KNaMnO2 (#66) / PBE+U / largest local magnetic moment (spin contribution): 4.470 μ_B
Ge2SnSe2Te (Imm2), +3% shear strain between [001] and [100] / rev-vdW-DF2 / strain energy: 2.555 meV/atom / tangential stress: 1.066 GPa
Sn2Si4C5Ge (#156) / SevenNet-0 (machine-learned potential) / mean atomic volume: 13.9 A^3/atom
SnGeS4 (P-421m) / PBEsol / mass density: 4.134 g/cm³ / average nearest-neighbor distance ⟨dNN⟩: 2.388 Å / length of lattice vector a: 5.936 Å / c-axis length: 7.286 Å / ⟨d⟩ from the S site to its 3 NNs: 2.485 Å
h-BN (P63/mmc), +0.75% biaxial strain in the (0001) plane / rev-vdW-DF2 / lattice strain Δd/d0 of the (0001) planes: 0.127 %
PbFCl-type SrFBr, +1.8% shear strain between [001] and [110] / HSE06@PBE / calculated minimum direct band gap: 6.390 eV
InGa3SeS3 (#156), -3% uniaxial strain along [0001] / PBE+D3(BJ) / mean atomic volume: 22.9 A^3/atom
ScGd (#221) / SevenNet-0 (machine-learned potential) (remark: not the ground state) / elastic stiffness constant C11: 36.21 GPa / elastic stiffness constant C12: 44.87 GPa / elastic stiffness constant C44: 11.37 GPa